The reaction hexyne → C6H10* (in which the surface's Si-N bond parts; hexyne = 3-hexyne) on amorphous Si3N4 with surface densities of 4.3 NH2 and 4.3 NH per nm² (surface cell area 1.16 nm²) was studied in optB88-vdW//r²SCAN+rVV10 (remark: r2SCAN+rVV10 missed its lab check on barriers; its edge-sharing tetrahedra may be unusually reactive; one patch of a glass that a learned potential made; the adsorbed and transition states count from slightly different forms of the surface; the reference surface relaxed to a lower form; the slab has a lower form; the surface rearranged as it relaxed), where its reaction barrier from the adsorbed state equals 1.91 eV.

layered hexagonal GaN doped with 16.7 cat% Lu, held flat (epitaxially strained to the (0001) plane of the wurtzite phase at +1% biaxial strain, single Ga40Lu8N48 SQS) was studied in r²SCAN+rVV10 (remark: not checked against measurements), where its ΔE vs. wurtzite film equals 405.5 meV per formula unit.